DFT results

Q: What does LAK give for LuAg2 in #139 (after r2SCAN structural relaxation)?
A: The vF (Fermi-surface average) is 8.36 ×10⁵ m/s.

Q: What does DFT-PBEsol give for substitutional H (H_Si) in the off-centre configuration in CoSi2 in #225 (remark: not checked against measurements)?
A: The relative formation energy of H (most stable site = 0) under extreme Co-rich conditions, at which a native defect forms at no energy cost is 1.40 eV, the relative formation energy of H (most stable site = 0) under extreme Si-rich conditions, at which a native defect forms at no energy cost is 1.83 eV and the relative formation energy of H (most stable site = 0) at chemical potentials midway between the two limits is 1.62 eV.

Q: What does r2SCAN+rVV10 give for the clean NiAl(110) surface with an adsorbed Al_2 cluster (putative global minimum, unreacted with the surface) (remark: this method missed its lab check)?
A: The Eb/n relative to isolated adatoms (positive = attractive) is 0.18 eV, the energy to remove one atom from the cluster as an isolated adatom is 0.37 eV, the formation energy per metal atom (reference: bulk metal) is 0.09 eV and the average energy per atom needed to remove all atoms of the cluster from the surface to vacuum as free atoms is 3.65 eV.

Q: What does DFT-HSE06 give for interstitial hydrogen in amorphous In2O3 (average over 16 sites with 2 In around the site) (remark: a learned potential made the glass; probably too shallow; leaves out levels buried in the valence band)?
A: The position of the filled H Kohn–Sham state relative to the CBM at charge -1 is -1.52 eV.